{"formula": "CaGd2ThAs4", "sg": "I4/mmm, No. 139", "xc": "r2SCAN meta-GGA", "heat of formation [eV per atom]": -1.7}
{"formula": "SC16 GaAs", "sg": "Pa-3", "xc": "r2SCAN+rVV10", "heat of formation [eV per atom]": -0.3, "expt.": "GaAs (F-43m): formation enthalpy -71 kJ/mol (298 K)"}